Simulation summary

Nb on Hf's site near the interface of amorphous HfO2 on amorphous SiO2 (0.2 Å into the amorphous HfO2 from interface 2, at a site bonded to 7 O) was studied in DFT-r2SCAN (remark: one site in one model; the glass itself may hold the carrier; includes a wider rearrangement of the stack; not converged with the cell's size; the same calculation in HSE06 missed its lab check), where its E<sub>t</sub> − E<sub>v</sub> (-1/-3), a-HfO<sub>2</sub> equals 3.57 eV.
V_O + 2 H near the a-HfO<sub>2</sub>/a-Al<sub>2</sub>O<sub>3</sub> interface (0.1 Å into the a-Al<sub>2</sub>O<sub>3</sub> from interface 1) was studied in TASK (remark: one site in one model; the passivant doesn't stay bonded at the defect; includes a wider rearrangement of the stack; the same calculation in HSE06 missed its lab check), where its E<sub>t</sub> − E<sub>v</sub> (+4/+2), a-HfO<sub>2</sub> equals 2.49 eV.